Relaxed structures from a DFT study of an O vacancy near the interface of orthorhombic HfO2(100) on amorphous Al2O3

They can include metastable forms and reference structures, such as a clean host or a free molecule. Learned potentials proposed many of the starting structures, and made any amorphous part.

A periodic cell (Al54Hf50O180, charge +2), relaxed in r2SCAN:
284
Lattice="11.2608 0 0 0.0512 11.2991 0 0 0 24.4026" pbc="T T T"
O 6.191 1.524 0.102
O 7.051 3.907 0.077
O 3.606 8.126 0.086
O 4.512 10.643 0.064
O 1.363 3.441 0.155
O 4.611 4.406 0.2
O 8.514 6.046 0.226
O 7.175 8.75 0.301
O 10.03 10.159 0.28
O 8.902 2.15 0.437
O 1.994 11.027 0.407
O 11.053 6.39 0.573
Hf 4.076 6.314 1.02
Hf 6.362 11.002 1.011
Hf 1.882 1.732 1.142
Hf 8.789 4.211 1.183
Hf 10.989 8.312 1.16
Hf 1.039 5.054 1.44
Hf 9.825 0.618 1.531
Hf 5.508 2.981 1.453
Hf 3.254 9.633 1.489
Hf 7.43 7.133 1.553
O 3.758 1.759 1.785
O 8.149 10.857 1.949
O 1.501 8.526 2.036
O 10.58 3.963 2.07
O 5.842 6.064 2.234
O 9.379 7.878 2.372
O 0.433 1.094 2.459
O 2.793 5.578 2.502
O 5.067 10.131 2.478
O 7.288 3.348 2.563
O 6.027 1.151 2.688
O 3.841 7.919 2.706
O 1.623 3.33 2.753
O 8.298 5.608 2.816
O 10.547 10.181 2.78
O 2.639 10.83 3.123
O 9.361 1.712 3.218
O 4.864 3.846 3.236
O 0.384 6.293 3.151
O 7.071 8.45 3.162
Hf 4.315 0.601 3.727
Hf 8.786 9.585 3.685
Hf 11.094 2.847 3.777
Hf 2.09 7.37 3.765
Hf 6.541 5.054 3.878
Hf 7.517 1.789 4.082
Hf 3.054 4.036 4.112
Hf 9.829 6.3 4.084
Hf 5.293 8.576 4.108
Hf 0.793 10.811 4.078
O 3.135 1.966 4.609
O 0.921 8.775 4.629
O 7.67 11.015 4.607
O 9.943 4.265 4.661
O 5.413 6.536 4.702
O 0.134 1.248 5.105
O 2.393 5.785 5.114
O 9.164 8.043 5.067
O 4.652 10.332 5.111
O 6.895 3.489 5.196
O 5.757 1.262 5.342
O 3.521 8.058 5.348
O 1.284 3.505 5.373
O 8.045 5.767 5.379
O 10.296 10.299 5.369
O 8.777 1.983 5.829
O 4.301 4.243 5.842
O 11.043 6.509 5.825
O 6.551 8.783 5.832
O 2.05 11.008 5.827
Hf 1.93 1.75 6.38
Hf 8.697 4.037 6.409
Hf 4.194 6.312 6.394
Hf 10.948 8.569 6.37
Hf 6.473 10.829 6.37
Hf 9.932 0.578 6.701
Hf 5.466 2.83 6.742
Hf 0.95 5.093 6.712
Hf 7.718 7.357 6.708
Hf 3.235 9.628 6.723
O 3.758 1.656 7.264
O 10.521 3.927 7.291
O 6.037 6.186 7.256
O 1.517 8.493 7.262
O 8.277 10.73 7.28
O 0.458 1.081 7.716
O 2.728 5.604 7.702
O 9.495 7.891 7.737
O 7.246 3.367 7.782
O 5.039 10.134 7.778
O 6.127 1.11 7.997
O 1.602 3.34 8.012
O 8.408 5.614 7.98
O 3.889 7.883 7.961
O 10.62 10.125 7.969
O 9.371 1.708 8.481
O 4.891 3.923 8.486
O 0.385 6.218 8.451
O 7.159 8.441 8.463
O 2.689 10.719 8.484
Hf 4.371 0.552 9.005
Hf 11.063 2.822 9.02
Hf 6.594 5.104 9.006
Hf 2.112 7.334 8.972
Hf 8.83 9.651 9.03
Hf 3.077 3.984 9.335
Hf 9.843 6.336 9.33
Hf 0.821 10.759 9.265
Hf 7.569 1.824 9.406
Hf 5.367 8.529 9.367
O 5.356 6.488 9.818
O 3.172 1.932 9.873
O 0.921 8.741 9.874
O 7.684 11.088 9.939
O 10.015 4.302 9.981
O 2.422 5.709 10.226
O 0.179 1.175 10.29
O 6.937 3.55 10.396
O 9.25 8.067 10.378
O 8.024 5.828 10.539
O 4.726 10.294 10.477
O 3.508 8.025 10.605
O 10.255 10.372 10.565
O 5.712 1.314 10.661
O 1.305 3.447 10.681
O 6.707 8.833 11.025
O 2.095 10.862 11.149
O 8.832 2.012 11.165
O 4.331 4.229 11.196
O 11.063 6.563 11.176
Hf 1.899 1.544 11.473
Hf 8.621 4.136 11.647
Hf 4.1 6.253 11.583
Hf 11.003 8.697 11.58
Hf 6.51 10.82 11.659
Hf 0.821 5.018 11.867
Hf 7.833 7.368 11.93
Hf 3.407 9.518 12.032
Hf 10.002 0.617 12.117
Hf 5.389 2.759 12.129
O 5.903 6.725 12.356
O 3.451 1.991 12.653
O 10.433 4.081 12.655
O 2.381 5.888 12.713
O 1.51 8.512 12.705
O 8.393 10.638 12.659
O 0.431 1.626 12.881
O 7.123 3.422 12.985
O 11.056 10.293 13.026
O 8.363 5.697 13.11
O 9.622 8.059 13.058
O 6.16 0.964 13.155
O 5.214 9.813 13.177
O 3.832 7.697 13.334
O 7.349 8.208 13.846
O 2.883 10.474 13.814
O 9.447 1.944 13.924
Al 10.997 2.942 13.947
O 1.396 3.886 13.905
Al 5.6 7.74 13.879
Al 2.142 7.164 13.961
Al 8.642 9.469 14.014
Al 1.221 9.895 14.049
Al 2.906 2.862 14.105
O 4.428 3.756 14.136
Al 7.947 2.728 14.357
O 0.348 6.409 14.45
Al 10.11 7.303 14.646
Al 7.662 5.708 14.721
Al 6.466 0.36 14.757
O 5.915 6.067 14.83
Al 4.242 9.993 14.879
Al 4.474 5.117 15.198
O 1.779 8.46 15.164
O 7.806 10.524 15.239
O 2.272 1.93 15.339
O 9.973 8.996 15.318
O 8.091 4.13 15.445
Al 0.994 5.005 15.391
O 2.777 5.813 15.373
O 7.059 1.796 15.515
O 5.135 8.499 15.476
O 0.756 10.935 15.476
O 10.827 3.884 15.605
O 8.902 6.572 15.73
O 5.151 11.277 15.734
Al 1.971 0.609 16.34
Al 10.963 9.945 16.41
O 3.113 10.247 16.533
Al 9.396 4.033 16.652
Al 2.284 8.71 16.817
Al 8.196 10.282 16.93
O 4.43 4.868 16.971
Al 6.065 8.121 16.957
Al 7.41 1.987 17.2
O 9.178 2.337 17.28
O 1.147 5.379 17.254
O 7.816 8.618 17.321
Al 2.932 5.763 17.413
O 6.631 6.447 17.432
O 9.831 10.863 17.416
Al 4.521 11.089 17.435
O 0.712 9.076 17.534
O 3.262 1.124 17.623
Al 8.529 6.878 17.597
O 0.76 1.122 17.738
O 3.129 7.489 17.715
O 7.301 0.294 17.814
O 6.499 3.194 17.935
Al 5.942 4.824 17.887
O 5.334 9.447 17.856
O 9.008 5.114 18.003
Al 10.301 1.203 18.057
O 10.226 7.277 18.323
Al 0.232 5.995 18.662
Al 2.096 1.581 18.799
Al 0.057 8.52 19.111
O 5.032 0.137 19.171
O 3.104 5.517 19.28
Al 6.942 0.047 19.541
O 1.741 3.12 19.575
O 1.196 7.253 19.554
Al 5.017 9.333 19.574
O 10.329 1.945 19.724
O 5.842 4.903 19.66
Al 3.069 7.351 19.724
O 10.836 4.796 19.808
O 7.907 6.773 19.764
O 4.976 7.564 19.804
O 3.218 9.271 19.791
O 0.526 10.176 19.86
Al 9.022 5.129 19.983
O 8.785 0.016 20.177
O 2.608 0.726 20.274
O 4.419 2.867 20.316
O 8.2 3.623 20.267
Al 3.121 4.079 20.253
Al 6.19 6.453 20.314
O 6.852 1.589 20.361
Al 0.141 3.224 20.354
O 6.49 9.921 20.445
Al 4.387 1.125 20.488
Al 6.333 3.346 20.451
Al 8.665 1.901 20.625
Al 2.147 10.381 20.595
O 10.108 8.578 20.696
Al 10.23 10.422 20.732
Al 8.727 7.531 21.174
O 9.204 5.938 21.694
O 2.931 7.287 21.728
O 2.458 4.459 21.893
O 4.838 0.31 21.983
O 6.199 6.199 22.043
O 0.276 2.803 22.06
O 7.716 8.499 22.213
Al 6.176 10.328 22.162
O 6.297 3.446 22.26
O 2.658 10.152 22.298
O 10.954 10.346 22.28
O 8.805 1.994 22.377
O 0.328 6.623 22.404
Al 11.172 8.37 22.504
O 5.181 8.881 22.491
Al 1.971 6.08 22.61
Al 3.467 8.598 22.793
Al 1.829 3.109 22.899
Al 6.368 7.704 23.095
Al 3.507 0.163 23.243
O 2.758 1.72 23.333
Al 7.36 2.414 23.447
Al 10.212 2.492 23.402
Al 5.986 4.883 23.385
Al 9.976 6.01 23.414
O 7.402 10.807 23.353
O 9.739 8.015 23.481
Al 8.548 9.406 23.712
O 9.999 4.215 23.793
O 0.906 8.893 23.867
Al 0.439 10.686 23.86
O 11.17 1.137 24.223
O 2.343 5.859 24.319
O 5.87 6.583 24.334

A periodic cell (Al54Hf50O180, charge +1, net moment 1 μB), relaxed in r2SCAN:
284
Lattice="11.2608 0 0 0.0512 11.2991 0 0 0 24.4026" pbc="T T T"
O 6.162 1.594 0.086
O 1.39 3.413 0.15
O 7.082 3.962 0.058
O 3.61 8.162 0.111
O 7.497 8.67 0.116
O 4.504 10.723 0.089
O 4.663 4.47 0.22
O 8.59 6.102 0.152
O 10.068 10.043 0.371
O 8.91 2.171 0.468
O 11.088 6.46 0.515
O 1.845 10.972 0.507
Hf 6.403 11.076 0.956
Hf 1.894 1.677 1.128
Hf 8.826 4.248 1.145
Hf 4.133 6.374 1.053
Hf 11.066 8.324 1.221
Hf 1.073 5.071 1.416
Hf 5.516 3.04 1.458
Hf 7.525 7.195 1.508
Hf 3.257 9.702 1.471
Hf 9.839 0.624 1.553
O 3.764 1.8 1.8
O 8.153 10.893 1.962
O 10.606 4.012 2.055
O 1.548 8.561 2.065
O 5.908 6.138 2.218
O 9.435 7.904 2.407
O 0.441 1.142 2.486
O 2.81 5.625 2.517
O 5.1 10.179 2.461
O 7.303 3.404 2.552
O 6.051 1.206 2.678
O 3.867 7.963 2.714
O 1.636 3.382 2.758
O 8.349 5.648 2.776
O 10.554 10.236 2.835
O 0.403 6.356 3.113
O 7.097 8.502 3.119
O 2.663 10.876 3.139
O 9.376 1.756 3.214
O 4.882 3.915 3.233
Hf 4.343 0.639 3.714
Hf 8.791 9.625 3.696
Hf 11.117 2.886 3.766
Hf 6.583 5.109 3.85
Hf 2.125 7.401 3.775
Hf 7.533 1.837 4.071
Hf 3.067 4.072 4.108
Hf 9.856 6.345 4.071
Hf 5.322 8.619 4.087
Hf 0.817 10.853 4.097
O 3.161 2.002 4.616
O 0.945 8.809 4.641
O 7.693 11.061 4.618
O 9.963 4.307 4.652
O 5.429 6.571 4.691
O 0.148 1.29 5.115
O 2.405 5.817 5.119
O 9.182 8.081 5.075
O 4.675 10.365 5.106
O 6.908 3.534 5.179
O 5.775 1.3 5.339
O 1.301 3.54 5.378
O 8.063 5.811 5.357
O 3.544 8.093 5.355
O 10.324 10.332 5.401
O 8.792 2.02 5.828
O 4.308 4.277 5.849
O 11.067 6.544 5.819
O 6.582 8.821 5.815
O 2.07 11.044 5.842
Hf 1.943 1.786 6.385
Hf 8.711 4.073 6.394
Hf 4.21 6.342 6.39
Hf 10.965 8.601 6.379
Hf 6.485 10.865 6.37
Hf 9.942 0.613 6.709
Hf 5.474 2.862 6.734
Hf 0.962 5.123 6.715
Hf 7.735 7.391 6.703
Hf 3.253 9.657 6.73
O 6.051 6.221 7.246
O 3.766 1.687 7.28
O 10.533 3.954 7.289
O 1.528 8.532 7.281
O 8.284 10.761 7.291
O 0.47 1.109 7.721
O 2.738 5.637 7.704
O 9.505 7.921 7.744
O 7.251 3.399 7.758
O 5.051 10.161 7.78
O 6.133 1.137 7.997
O 1.611 3.368 8.021
O 8.422 5.642 7.964
O 3.895 7.913 7.97
O 10.622 10.153 7.996
O 9.378 1.74 8.481
O 4.897 3.948 8.486
O 0.391 6.25 8.451
O 7.162 8.463 8.46
O 2.699 10.742 8.5
Hf 4.379 0.574 9.017
Hf 11.07 2.846 9.022
Hf 6.602 5.133 8.993
Hf 2.121 7.357 8.982
Hf 8.831 9.674 9.044
Hf 3.088 3.999 9.344
Hf 9.847 6.363 9.331
Hf 0.831 10.772 9.281
Hf 7.574 1.843 9.4
Hf 5.371 8.543 9.381
O 5.342 6.497 9.812
O 3.176 1.948 9.902
O 0.93 8.756 9.901
O 7.688 11.11 9.947
O 10.02 4.33 9.976
O 2.42 5.723 10.23
O 0.182 1.194 10.288
O 6.958 3.574 10.356
O 9.259 8.091 10.394
O 8.021 5.858 10.518
O 4.719 10.306 10.488
O 3.503 8.035 10.631
O 10.267 10.387 10.594
O 5.713 1.332 10.664
O 1.3 3.462 10.692
O 6.722 8.852 11.011
O 8.837 2.022 11.157
O 4.323 4.233 11.2
O 11.061 6.584 11.178
O 2.081 10.876 11.178
Hf 1.876 1.559 11.491
Hf 8.6 4.149 11.628
Hf 4.083 6.263 11.599
Hf 11.011 8.713 11.616
Hf 6.496 10.825 11.665
Hf 0.805 5.037 11.871
Hf 7.844 7.388 11.934
Hf 9.974 0.613 12.13
Hf 3.383 9.521 12.076
Hf 5.342 2.751 12.152
O 5.886 6.782 12.328
O 10.418 4.087 12.637
O 3.424 1.953 12.7
O 2.367 5.882 12.726
O 8.392 10.628 12.653
O 1.486 8.499 12.764
O 0.405 1.616 12.908
O 7.092 3.407 12.94
O 8.325 5.693 13.074
O 9.648 8.058 13.103
O 11.041 10.304 13.089
O 6.12 0.943 13.162
O 5.197 9.796 13.173
O 3.803 7.695 13.386
O 7.366 8.213 13.829
O 9.392 1.944 13.901
Al 10.933 2.946 13.927
O 1.388 3.819 13.922
Al 5.603 7.768 13.866
O 2.848 10.421 13.864
Al 2.109 7.14 14.016
Al 8.658 9.478 14.032
Al 2.919 2.848 14.149
O 4.428 3.77 14.092
Al 1.183 9.879 14.147
Al 7.885 2.721 14.333
O 0.329 6.34 14.432
Al 7.658 5.737 14.704
Al 10.148 7.319 14.705
Al 6.387 0.342 14.782
O 5.912 6.075 14.779
Al 4.201 9.942 14.956
Al 4.479 5.133 15.162
O 7.779 10.536 15.221
O 2.772 5.8 15.344
O 1.587 8.4 15.271
O 8.032 4.138 15.396
Al 0.981 4.934 15.371
O 9.995 9.011 15.39
O 6.949 1.823 15.475
O 2.457 2.011 15.525
O 5.216 8.5 15.461
O 10.763 3.862 15.565
O 0.764 10.937 15.596
O 8.908 6.558 15.723
O 5.078 11.284 15.781
Al 1.748 0.815 16.463
O 3.194 9.982 16.489
Al 9.325 4.028 16.608
Al 10.98 9.922 16.556
O 4.453 4.848 16.92
Al 6.093 8.117 16.949
Al 2.22 8.633 16.919
Al 8.202 10.275 16.908
Al 7.293 1.996 17.16
O 9.044 2.357 17.214
O 1.181 5.194 17.196
O 7.831 8.611 17.293
Al 2.936 5.65 17.41
O 6.626 6.445 17.402
O 9.8 10.887 17.428
Al 4.375 10.961 17.461
Al 8.521 6.869 17.643
O 7.298 0.302 17.742
O 0.534 1.372 17.691
O 3.1 7.373 17.737
O 0.731 9.169 17.809
O 2.852 0.66 17.888
Al 5.935 4.843 17.887
O 5.323 9.384 17.882
O 6.419 3.189 17.955
O 8.927 5.065 17.982
Al 10.114 1.261 18.07
O 10.301 7.115 18.226
Al 0.241 5.816 18.566
O 5.05 0.229 19.023
Al 1.669 1.124 19.1
O 3.113 5.334 19.255
Al 11.292 8.291 19.262
Al 6.943 0.049 19.451
O 1.222 6.975 19.463
Al 4.981 9.242 19.576
O 10.171 2.035 19.708
O 10.822 4.684 19.734
O 5.869 4.97 19.653
O 7.958 6.827 19.695
Al 3.061 7.217 19.713
O 1.708 2.789 19.784
O 4.959 7.496 19.849
O 3.2 9.215 19.775
Al 9.012 5.125 19.924
O 8.706 0.143 20.104
O 9.791 8.911 20.088
O 0.715 11.241 20.082
Al 3.057 3.898 20.23
O 4.462 2.88 20.308
O 8.122 3.651 20.273
Al 6.287 6.494 20.324
O 6.423 9.949 20.343
O 6.705 1.597 20.355
Al 0.074 3.153 20.388
Al 6.295 3.426 20.444
Al 4.733 1.173 20.45
Al 8.569 1.934 20.624
Al 2.038 10.134 20.729
Al 10.252 10.572 20.665
O 0.788 8.906 20.942
Al 8.88 7.695 21.118
O 9.289 5.978 21.531
O 3.012 7.192 21.778
O 2.519 4.309 21.91
O 5.002 0.296 21.962
O 7.723 8.705 22.036
O 0.209 2.749 22.096
O 6.402 6.25 22.056
Al 6.35 10.237 22.099
O 6.24 3.512 22.259
O 8.715 2.05 22.377
O 0.467 6.321 22.422
Al 0.286 8.075 22.403
O 2.792 10.124 22.352
O 10.305 10.567 22.402
O 5.284 8.87 22.54
Al 2.134 5.906 22.633
Al 3.585 8.549 22.797
Al 1.787 3.001 22.888
O 9.836 7.977 22.868
Al 3.66 0.172 23.121
Al 6.572 7.756 23.109
O 2.731 1.621 23.339
Al 10.018 5.982 23.277
Al 7.293 2.48 23.409
Al 10.148 2.465 23.406
Al 6.026 4.967 23.387
Al 8.827 9.564 23.409
O 7.428 10.857 23.388
O 9.993 4.213 23.762
O 0.853 8.913 23.806
Al 0.292 10.662 23.806
O 11.12 1.121 24.234
O 5.886 6.665 24.314
O 2.421 5.84 24.357

A periodic cell (Al54Hf50O180, charge +2), relaxed in r2SCAN:
284
Lattice="11.2608 0 0 0.0512 11.2991 0 0 0 24.4026" pbc="T T T"
O 2.113 0.015 0.086
O 3.667 8.13 0.067
O 4.593 10.624 0.099
O 6.258 1.55 0.167
O 1.651 3.299 0.16
O 4.726 4.44 0.21
O 8.622 6.138 0.165
O 7.461 8.746 0.17
O 8.928 2.204 0.432
O 10.143 10.181 0.393
O 11.171 6.422 0.559
Hf 4.174 6.346 1.02
Hf 6.458 10.998 0.972
Hf 8.873 4.298 1.143
Hf 11.034 8.341 1.109
Hf 1.933 1.692 1.347
Hf 1.127 5.036 1.399
Hf 5.576 3.022 1.485
Hf 7.543 7.223 1.521
Hf 3.324 9.65 1.462
Hf 9.842 0.666 1.576
O 3.848 1.827 1.795
O 10.664 3.936 2.001
O 1.527 8.618 2.001
O 8.185 10.906 1.986
O 5.928 6.165 2.218
O 9.484 7.93 2.389
O 0.425 1.125 2.531
O 7.34 3.425 2.538
O 2.849 5.608 2.48
O 5.107 10.155 2.485
O 6.079 1.194 2.722
O 3.857 7.974 2.686
O 1.66 3.362 2.789
O 8.387 5.666 2.768
O 10.543 10.279 2.861
O 2.628 10.994 2.958
O 0.444 6.281 3.127
O 7.123 8.51 3.13
O 9.376 1.792 3.231
O 4.917 3.927 3.232
Hf 4.372 0.632 3.727
Hf 2.109 7.393 3.749
Hf 8.816 9.638 3.724
Hf 11.109 2.902 3.807
Hf 6.612 5.119 3.852
Hf 7.545 1.839 4.101
Hf 3.105 4.078 4.126
Hf 9.888 6.362 4.078
Hf 5.337 8.599 4.102
Hf 0.814 10.847 4.105
O 3.182 2.002 4.605
O 9.967 4.323 4.644
O 0.95 8.801 4.616
O 7.717 11.071 4.643
O 5.433 6.562 4.687
O 0.149 1.289 5.117
O 2.421 5.824 5.098
O 9.194 8.084 5.077
O 4.672 10.357 5.09
O 6.909 3.541 5.179
O 3.549 8.09 5.338
O 5.781 1.292 5.36
O 1.316 3.538 5.383
O 8.075 5.817 5.35
O 10.345 10.328 5.414
O 8.803 2.033 5.839
O 11.081 6.547 5.816
O 6.583 8.819 5.812
O 2.102 11.042 5.793
O 4.308 4.271 5.855
Hf 1.943 1.782 6.389
Hf 8.701 4.08 6.412
Hf 4.204 6.344 6.395
Hf 10.959 8.594 6.398
Hf 6.482 10.861 6.39
Hf 9.934 0.61 6.726
Hf 0.96 5.116 6.722
Hf 7.729 7.384 6.716
Hf 3.252 9.647 6.731
Hf 5.469 2.856 6.753
O 6.049 6.209 7.241
O 3.76 1.685 7.284
O 10.527 3.951 7.285
O 1.527 8.534 7.272
O 8.277 10.761 7.302
O 0.469 1.095 7.708
O 2.73 5.635 7.69
O 9.497 7.911 7.742
O 7.245 3.392 7.761
O 5.041 10.155 7.776
O 6.12 1.129 8.014
O 1.602 3.36 8.023
O 8.411 5.635 7.967
O 3.888 7.905 7.962
O 10.606 10.144 8
O 0.38 6.242 8.447
O 9.367 1.729 8.488
O 4.885 3.939 8.491
O 7.146 8.458 8.458
O 2.684 10.736 8.484
Hf 4.365 0.561 9.031
Hf 11.06 2.837 9.028
Hf 6.591 5.121 9.003
Hf 2.111 7.344 8.983
Hf 8.815 9.665 9.059
Hf 9.84 6.342 9.345
Hf 0.821 10.751 9.282
Hf 7.564 1.823 9.421
Hf 3.078 3.975 9.355
Hf 5.359 8.53 9.391
O 5.327 6.485 9.806
O 3.154 1.928 9.909
O 0.903 8.736 9.891
O 9.999 4.308 9.982
O 7.664 11.093 9.966
O 2.411 5.706 10.213
O 0.164 1.175 10.267
O 6.937 3.557 10.359
O 9.234 8.069 10.384
O 8.004 5.838 10.527
O 4.698 10.289 10.485
O 3.481 8.023 10.62
O 10.23 10.373 10.594
O 5.688 1.314 10.687
O 1.274 3.445 10.694
O 6.706 8.84 11.018
O 8.804 1.999 11.174
O 4.299 4.21 11.209
O 11.036 6.556 11.179
O 2.058 10.854 11.165
Hf 1.834 1.533 11.488
Hf 8.561 4.126 11.643
Hf 4.053 6.246 11.589
Hf 10.976 8.691 11.611
Hf 6.46 10.809 11.69
Hf 0.762 4.999 11.889
Hf 7.816 7.368 11.941
Hf 3.35 9.5 12.079
Hf 9.925 0.574 12.153
Hf 5.299 2.724 12.181
O 5.855 6.764 12.319
O 10.366 4.053 12.647
O 3.375 1.911 12.708
O 2.341 5.855 12.711
O 8.347 10.616 12.707
O 1.453 8.467 12.751
O 0.357 1.589 12.9
O 7.053 3.39 12.972
O 8.29 5.664 13.091
O 9.595 8.034 13.069
O 11.025 10.279 13.056
O 6.083 0.933 13.194
O 5.154 9.784 13.164
O 3.767 7.666 13.369
O 7.316 8.185 13.842
O 9.344 1.908 13.93
Al 10.888 2.906 13.931
O 1.327 3.826 13.866
Al 5.56 7.74 13.858
O 2.799 10.389 13.868
Al 2.067 7.116 13.992
Al 2.837 2.825 14.131
O 4.372 3.708 14.089
Al 8.565 9.461 14.092
Al 1.133 9.843 14.141
Al 7.84 2.688 14.364
O 0.286 6.306 14.402
Al 7.626 5.683 14.721
Al 10.106 7.295 14.656
Al 6.302 0.337 14.823
O 5.872 6.025 14.754
Al 4.134 9.921 14.98
Al 4.432 5.097 15.113
O 2.729 5.756 15.326
O 1.544 8.363 15.252
O 9.949 8.982 15.331
O 7.65 10.5 15.291
Al 0.925 4.901 15.353
O 5.149 8.469 15.448
O 6.877 1.821 15.526
O 2.231 2.063 15.497
O 8.008 4.093 15.465
O 10.738 3.801 15.579
O 0.678 10.912 15.56
O 8.886 6.534 15.7
O 4.913 0.001 15.789
Al 1.591 0.824 16.434
O 3.109 9.972 16.509
Al 10.84 9.952 16.52
Al 9.332 3.924 16.672
O 4.416 4.788 16.87
Al 6.059 8.097 16.921
Al 2.13 8.626 16.904
Al 8.017 10.273 17.017
Al 7.258 1.966 17.202
O 1.136 5.199 17.181
O 8.978 2.29 17.339
Al 2.9 5.645 17.329
O 6.622 6.405 17.308
O 7.798 8.559 17.282
O 9.636 10.864 17.367
Al 4.242 10.962 17.476
Al 8.513 6.832 17.558
O 0.368 1.248 17.729
O 3.08 7.364 17.65
O 7.083 0.314 17.838
O 2.777 0.782 17.798
Al 5.891 4.873 17.803
O 0.636 9.212 17.77
O 5.338 9.392 17.833
O 8.973 5.043 17.998
O 6.395 3.181 18.066
O 10.26 7.12 18.22
Al 9.964 1.13 18.321
Al 0.246 5.861 18.558
Al 1.611 1.259 18.992
O 3.109 5.377 19.183
Al 11.238 8.31 19.195
O 4.723 11.289 19.188
O 1.223 7.068 19.416
Al 6.375 0.218 19.457
Al 4.959 9.37 19.542
O 5.79 4.992 19.561
O 7.886 6.803 19.639
Al 3.082 7.256 19.603
O 3.139 9.158 19.644
O 10.26 2.378 19.694
O 1.792 2.863 19.745
O 4.977 7.574 19.826
O 9.245 0.321 19.889
O 10.895 4.866 19.865
Al 6.367 3.342 19.969
Al 9.061 5.197 19.958
O 9.772 8.974 20.034
O 1.004 0.085 20.199
Al 3.16 3.952 20.168
O 6.938 1.63 20.288
O 8.099 3.783 20.346
Al 6.219 6.471 20.304
O 4.545 2.888 20.352
Al 0.205 3.319 20.442
O 6.505 10.019 20.364
Al 8.717 2.028 20.601
Al 2.104 10.041 20.696
Al 10.48 10.559 20.678
Al 8.771 7.775 20.867
O 0.68 9.04 20.932
O 9.34 6.225 21.542
O 3.049 7.26 21.733
O 2.577 4.421 21.839
Al 4.866 2.072 21.883
O 6.401 6.16 22.029
O 0.376 2.806 22.134
O 7.888 8.649 22.098
Al 6.396 10.313 22.12
O 5.141 0.37 22.164
O 2.993 10.121 22.204
O 8.847 2.101 22.362
O 6.111 3.225 22.379
O 0.499 6.484 22.436
O 10.37 10.577 22.408
Al 0.287 8.23 22.482
O 5.416 8.858 22.517
Al 2.155 6.003 22.588
O 3.263 1.866 22.744
Al 3.717 8.549 22.755
Al 1.978 3.074 22.86
Al 6.663 7.72 23.097
Al 3.596 0.132 23.245
Al 10.071 6.097 23.322
Al 10.268 2.545 23.396
Al 6.059 4.912 23.385
O 10.001 8.066 23.382
O 7.544 10.89 23.38
Al 7.486 2.372 23.534
Al 8.884 9.588 23.469
O 10.095 4.288 23.751
O 1.026 9.12 23.79
Al 0.332 10.8 23.773
O 11.164 1.205 24.291
O 2.46 5.801 24.306
O 5.953 6.636 24.295
O 7.189 3.964 24.389
